DFT results

Zr3Ti3Sn2Pb [P-62m]
functional: HISS+SOC
D(E) averaged from about 0.2 eV below to about 0.2 eV above EF: 0.466 states/eV per atom

PdCo3GeSi3 [R3]
functional: PET-OMat-S (machine-learned potential)
mean atomic volume: 12.1 A^3/atom

Ti3Ta2 [C2/m]
functional: MACE-MPA-0 (machine-learned potential)
remark: doubtful: it relaxed to a cell whose proportions differ from the given one's by over 8%
mean atomic volume: 17.6 A^3/atom

γ-GaSe, +1.6% uniaxial strain along [1-100]
functional: r2SCAN+D3(BJ)
strain energy: 1.830 meV atom⁻¹
axial stress under uniaxial loading (tensile positive): 1.529 GPa

VWTa2Se8 [P3m1], on the lattice of Ta2WVS8
functional: HSE06
maximum local spin moment: 1.213 μB

IrRbCsCl4Br2 [I-4m2], +1.2% biaxial strain in the (001) plane
functional: MACE-MPA-0 (machine-learned potential)
mean atomic volume: 33.7 A^3/atom

La2CuAu3Sn4 [P-4m2], +0.8% biaxial strain in the (110) plane
functional: MACE-MPA-0 (machine-learned potential)
strain energy: 0.962 meV atom⁻¹
avg. in-plane stress (+ = tension): 0.787 GPa

InPtNb [P-62m]
functional: r2SCAN
remark: doubtful: it includes the strain energy of another functional's geometry
E_f: -0.37 eV per atom

C16H16N2Se4 [P-1], on the lattice of C16H16N2S4
functional: HSE06+D3(BJ)
remark: doubtful
electron band mass: 1.52 mₑ

NaHSe [P21/m]
functional: r2SCAN
remark: doubtful
hole eff. mass (directional harmonic avg.): 0.711 mₑ

NiCoGe2Si2 [R3m], +2% biaxial strain in the (0001) plane
functional: r2SCAN
relative change in the (0001) interplanar spacing: -1.484 %

Sn2AuCuCa [P1]
functional: r2SCAN
theoretical density: 7.825 g/cm3
average nearest-neighbor distance: 2.740 angstrom
lattice parameter a: 4.953 angstrom
unit cell dimension b: 8.761 angstrom
cell length c: 10.61 angstrom

Bi2Cd [P-3m1]
functional: PBEsol
lowest zone-centre optic mode frequency (negative when imaginary): 41.63 1/cm

Fr3CsBrCl3 [Amm2]
functional: PET-MAD-S 1.6 (machine-learned potential)
E_f: -2.10 eV per atom

ZnW8 [I4/mmm]
functional: vdW-DF-cx
remark: doubtful: it includes the strain energy of another functional's geometry
E_f: 0.15 eV per atom

CuNiO2 [I4122], +3% biaxial strain in the (100) plane, other dimensions held
functional: LDA
D(E) averaged from about 0.2 eV below to about 0.2 eV above EF: 0.731 states/eV per atom